Calculated properties

| compound | space group | case | functional | remark | result |
|---|---|---|---|---|---|
| aqueous cleavage of the Si-O bond of SiF2-O in the ring SiF2O(SiH2O)3 (a cluster model of SiO2) by water | - | microsolvated by 3 additional waters, in pure water, associative channel | ωB97M-V/SMD//B3LYP-D4 | this method missed its lab check | Gibbs free energy change from the separated reactants to the product complex at 25 °C 23.9 kJ/mol |
| amorphous InGaZnO4 (cooled at 3 K/ps) | - | Zn atom (bonded to 5 O; 2.48 Å from the defect) at interstitial H (charge +1; as a hydroxyl; nearest metals Zn at 2.5 Å, Zn at 2.6 Å, In at 2.7 Å, Zn at 2.9 Å and Zn at 3.0 Å) | HSE06 on r²SCAN geometries | such values missed their lab check; a learned potential made the glass | C_Q (e²qQ/h) of ⁶⁷Zn -13.5 MHz |
| bare Ru(0001) | - | reaction Ru(EtCp)(NC4H4) → Ru(EtCp)* + NC4H4* (Ru(EtCp)(NC4H4) = (ethylcyclopentadienyl)(pyrrolyl)ruthenium) at a full inhibitor layer of acetic acid (bound by AcOH → C2H3O2* + ½ H2; 7.6 per nm²), less one molecule per cell,, 1.57 nm² cell | optB88-vdW//r²SCAN+rVV10 | not checked against measurements; a surface atom is drawn up, over an unknown barrier; an inhibitor lifts off the surface, over an unknown barrier; from a constrained structure, not a true saddle; includes a rearrangement of the surface; the inhibitors move aside, over an unknown barrier | ETS − E(separated reactants) 6.31 eV; activation barrier relative to the adsorbed state 7.09 eV; shift of the transition-state energy by the inhibitor, inhibited less uninhibited surface, each at its best site 9.45 eV |
| LuMo6Se8 | R-3 | - | DFT (r2SCAN) | - | lattice parameter a (hexagonal setting) 9.499 Å; c (hexagonal axes) 11.728 Å |
| TiSi2 | Fddd | diffusion of interstitial ruthenium, lattice parameters a < b < c | DFT (r2SCAN) | - | q_Bader(Ru) at the transition state -1.39 e; μ(Ru) at the transition state 0.0 μB; relaxation volume at the saddle point 22.1 Å³; d_min(Ru-Si) at the TS 2.28 Å; d_min(Ru-Ti) at the TS 2.50 Å |
| Mo/Mo(110), single adatom at a close-packed step with alternating Mo and Ta edge atoms | - | - | transition-state theory on r²SCAN+rVV10 | this method missed its lab check on barriers; the slab's magnetism may be an artefact; the added element's arrangement is assumed | hop frequency per pathway on the terrace at 25 °C 1.6 s⁻¹; hop frequency per pathway on the terrace at 100 °C 430 s⁻¹; hop frequency per pathway on the terrace at 250 °C 260000 s⁻¹; hop frequency per pathway on the terrace at 400 °C 9e+06 s⁻¹ |
| O at the Σ9 (221)[1-10] symmetric tilt grain boundary in fcc Ir | - | one solute atom per 0.89 nm² | DFT (PBEsol) | only its sign in r2SCAN was checked against measurements | free-surface minus interface segregation energy per solute atom (Rice-Wang, negative = embrittling), with the most stable site on either fracture surface -3.68 eV |
| amorphous HfO2 with 6.7 OH per nm² | - | HfI4 adsorbed on a full inhibitor layer of trimethoxy(propyl)silane (bound by Si(nPr)(OMe)3 + H* → SiC5H13O2* + CH4O; 2.5 per nm²), less one molecule per cell,, 1.19 nm² cell, gas at 10 Pa | transition-state theory on optB88-vdW//r²SCAN+rVV10 | not checked against measurements; one patch of a glass that a learned potential made; with estimated vibrations | log10 of the equilibrium fractional coverage by the intact molecule at 250 °C, ignoring reactions -0.3 |
| gas-phase reaction MoCpMe(CO)3 → MoCpMe(CO)2 + CO | - | - | CCSD(T)//PBE0-D3(BJ) | - | bond dissociation enthalpy at 298 K 150.9 kJ/mol |
| RhSi | Pnma | exactly stoichiometric | RPBE + transition-state theory with r²SCAN vibrations | the same calculation in r2SCAN missed its lab check on diffusion in compounds; a lower path may exist | local Arrhenius slope at 300 °C, as an activation energy, of the net-transport (not tracer) diffusivity of Si in the a direction 3.53 eV; lg D of Si parallel to a at 100 °C, mass-transport diffusivity rather than tracer diffusivity, D in cm² s⁻¹ -48.2; lg D of Si parallel to a at 300 °C, mass-transport diffusivity rather than tracer diffusivity, D in cm² s⁻¹ -31.6; lg D of Si parallel to a at 400 °C, mass-transport diffusivity rather than tracer diffusivity, D in cm² s⁻¹ -27.0 |
| TiN | Fm-3m | hydrogen atoms randomly occupying nitrogen lattice sites, N-site fraction 12%, overall site fraction 5.8/100 | DFT (PBEsol) | - | Fermi-level DOS per atom 0.40 states/(eV atom) |
| clean (110) surface of tungsten | - | reaction Ru(EtCp)2 → Ru(EtCp)* + EtCp* (Ru(EtCp)2 = bis(ethylcyclopentadienyl)ruthenium) at a full inhibitor layer of butylphosphonic acid (bound by BuPO3H2 → PC4H10O3* + ½ H2; 5.4 per nm²), 1.48 nm² surface unit cell, gas-phase pressure of 10 Pa | transition-state theory on rev-vdW-DF2//r²SCAN+rVV10 | not checked against measurements; a surface atom is drawn up, over an unknown barrier; from a constrained structure, not a true saddle; its electronic state is in doubt; the final products' energy is unknown; with estimated vibrations | base-10 logarithm of the per-site net rate in s⁻¹ at 150 °C, assuming no competing reactions -107.8; base-10 logarithm of the per-site net rate in s⁻¹ at 250 °C, assuming no competing reactions -87.5; base-10 logarithm of the per-site net rate in s⁻¹ at 350 °C, assuming no competing reactions -73.7 |
| isolated neutral Rh–Pd atom pair | - | lowest electronic state found, head-on collision, vs. center-of-mass energy | scalar-relativistic ωB97M-V | not checked against measurements | minimum internuclear distance at a collision energy of 1 eV 1.945 Å; minimum internuclear distance at a collision energy of 3 eV 1.823 Å; minimum internuclear distance at a collision energy of 10 eV 1.631 Å; minimum internuclear distance at a collision energy of 30 eV 1.411 Å; minimum internuclear distance at a collision energy of 100 eV 1.152 Å; minimum internuclear distance at a collision energy of 300 eV 0.919 Å |
| AlN | P63mc | I1 stacking fault on (0001), under 2% tensile biaxial strain in the plane | DFT (r2SCAN) | not checked against measurements | planar fault energy 140 mJ/m² |
| a-HfSiO4 | - | reaction Si-O + H2 → Si-H + H-O of one molecule with one Si-O bond, reacted configuration for one typical 1.62 Å bond, starting first shell of attacked Si: 4 O, of departing O: 2 Si, starting angle at O 133° | r²SCAN+rVV10 | a learned potential made the glass; other bonds change too | interatomic distance from the attacked Si center to the leaving-group O 2.82 Å; Si–H attack distance (target atom to the attacking atom of the molecule) 1.46 Å; H···H distance (attacking atom of the molecule to transferred atom) 3.22 Å; interatomic distance between the departing O and the migrating H 0.97 Å |
| clean (111) surface of copper | - | reaction Hf(NEtMe)4 → Hf(NEtMe)3* + NEtMe* (Hf(NEtMe)4 = tetrakis(ethylmethylamido)hafnium) at a full inhibitor layer of butylphosphonic acid (bound by BuPO3H2 → PC4H10O3* + ½ H2; 5.4 per nm²), 1.48 nm² surface unit cell, gas-phase pressure of 10 Pa | transition-state theory on r²SCAN+rVV10 | not checked against measurements; a surface atom is drawn up, over an unknown barrier; from a constrained structure, not a true saddle; its electronic state is in doubt; with estimated vibrations | log10 A (s⁻¹), reaction from the adsorbed state, 250 °C 10.9; log k (base 10, k in s⁻¹) for the surface reaction from the adsorbed state at 250 °C -27.2 |
| ZrO2 | P42/nmc | Ce on Zr's site | hybrid DFT (HSE06) | not checked against measurements | full width at half maximum of the emission band at 300 K for hole capture at charge -1 0.68 eV |
| amorphous In-Ga-Zn oxide (In:Ga:Zn = 10:1:1) | - | O atom (neighbours Ga at 1.87 Å (which has 4 O), In at 2.07 Å (5 O), In at 2.09 Å (3 O); 3.29 Å from the defect) at an O vacancy (charge +1; the missing O was bonded to 3 In; nearest metals In at 1.7 Å, In at 2.2 Å, In at 2.3 Å, In at 3.2 Å and In at 3.6 Å) | HSE06 on r²SCAN geometries | not checked against measurements; a learned potential made the glass; this form is never the stable one in HSE06 | ¹⁷O isotropic hfcc -35.8 MHz; ¹⁷O hyperfine tensor eigenvalue closest to zero -26.0 MHz; intermediate-magnitude principal value of the ¹⁷O hyperfine tensor -26.3 MHz; principal value of A(¹⁷O) with the largest magnitude -55.0 MHz |
| gaseous SeCl | - | name: selenium monochloride | binary-encounter-Bethe (BEB) theory on Hartree-Fock orbitals with an ωB97M-V threshold | not checked against measurements | Maxwell-averaged electron ionisation rate coefficient ⟨σv⟩ at Te = 2 eV 2.5e-16 m³/s; Maxwell-averaged electron ionisation rate coefficient ⟨σv⟩ at Te = 3 eV 1.9e-15 m³/s; Maxwell-averaged electron ionisation rate coefficient ⟨σv⟩ at Te = 5 eV 1.2e-14 m³/s; Maxwell-averaged electron ionisation rate coefficient ⟨σv⟩ at Te = 10 eV 5.6e-14 m³/s |
| an extra O atom in amorphous Ta2N | - | in one cell, at the highest saddle of the easiest endless path, with nearby atoms Ta 1.98, Ta 1.99, Ta 2.20 Å away, without zero-point energy | DFT (r2SCAN) | not checked against measurements; for H in metallic glasses such barriers are mostly above the measured ones; a learned potential made the glass | per-atom permeation barrier with respect to gaseous triplet O2 -2.29 eV |
| TiRh3 | Pm-3m | cell and coordinates from the r²SCAN meta-GGA | LAK | - | Sharvin conductance per unit area through the (001) plane 1.03 ×10¹⁵ S/m²; Sharvin conductance per unit area through the (110) plane 1.02 ×10¹⁵ S/m²; Sharvin conductance per unit area through the (111) plane 1.05 ×10¹⁵ S/m² |
| a-In-Zn-O (In:Zn = 2:1) containing an O_i defect | - | charge -1, with O bonded to Zn at 2.02 Å, In at 2.10 Å, In at 2.17 Å, In at 2.65 Å | DFT (r2SCAN) | a learned potential made the glass | Bader charge on that O atom -1.14 e |
| TS1 (Ga(OH)2(H2O)-PH2 + HF, Ga–P cleavage, GaP cluster model, aq.) | - | 3 further explicit waters, etchant at 1 mol/L, a path on which the metal first binds the new group; at this point: Ga-F forms, Ga-O breaks and 3 H transfers | ωB97M-V/SMD//B3LYP-D4 | - | WBI of the Ga–P bond to the leaving group 0.93; intrinsic atomic orbital partial charge on the central gallium atom 1.07 e; net atomic charge of the leaving P from IAO population analysis -0.23 e; Ga-F WBO (bond being formed) 0.20 |
| NaHg2 | P6/mmm | cell and coordinates from the r²SCAN meta-GGA | r²SCAN + Boltzmann transport with a constant relaxation time | this method missed its lab check on Hall coefficients for a constant mean free path; the lattice has imaginary phonons at 295 K in one or more functionals; a component's sign depends on the scattering that is assumed | ordinary low-field Hall coefficient RH for B ∥ a at 295 K (negative for electrons) -0.711 ×10⁻¹⁰ m³/C; ordinary weak-field Hall coefficient at 295 K with the field along the c axis (negative for electron-like carriers) 0.026 ×10⁻¹⁰ m³/C; direction-averaged initial slope dρ_H/dB of the ordinary Hall resistivity at 295 K (negative if electron-like) -0.465 ×10⁻¹⁰ m³/C |